We ran r2SCAN on PdAg₂F₆ (P3̄1m, #162) and found that its E_f is -1.44 eV per atom.